Calculated properties

| Formula | Symmetry | System | Method | Remark | dE_f/dε_∥ ((001) biaxial strain, tension positive, charge state -1, E_F = E_VBM) [meV/%] | Strain derivative of the defect formation energy under uniaxial tension along [100], charge state -1, Fermi level at the VBM [meV/%] |
|---|---|---|---|---|---|---|
| monoclinic ZrO2 | - | Ru_Zr center, ground-state structure at each charge state q | r2SCAN | the supercell may bias an open shell's anisotropy; not checked against measurements | 28 | -46 |
| InGaZnO4 (indium gallium zinc oxide) | #10 | V_In–Sn_In center, ordered cation sublattice, most stable configuration taken separately for each charge state | HSE06 | the supercell may bias an open shell's anisotropy; not checked against measurements | 54 | 27 |